First-principles data

a-InGaO (In:Ga = 1:1), O atom (bonded to 3 In and 1 Ga; to 3 In without the defect; 2.34 Å from the defect) at an O vacancy holding one H (charge +1; as H on metal; the missing O was bonded to 2 In and 1 Ga; nearest metals Ga at 1.7 Å, In at 2.2 Å, In at 2.3 Å, In at 3.6 Å and In at 3.7 Å) by DFT-r2SCAN (remark: such values missed their lab check; a learned potential made the glass) → quadrupole coupling C_Q of ¹⁷O 2.64 MHz, field-gradient asymmetry η 0.58